First-principles data

| formula | space group | method | bulk modulus [GPa] |
|---|---|---|---|
| Co-Ru compound CoRu7 | #225 | SOGGA | 345 |
| In-Al-Bi compound In3AlBi4 | #160 | PET-OMAD-S (machine-learned potential) | 36 |
| BiInF4 | C2/c | PBEsol | 12 |
| BeCdGe2Sb4 | #82 | SevenNet-0 (machine-learned potential) | 42 |
| Rh-Cu compound RhCu3 | #47 | PET-OMat-S (machine-learned potential) | 169 |
| SrMgNI | P-3m1 | PET-MAD-S 1.6 (machine-learned potential) | 55 |
| K6Ag2IBr3 | #5 | HISS | 11 |
| Mg-Hf-Au-Zn compound MgHfAuZn | #216 | PET-OMat-S (machine-learned potential) | 103 |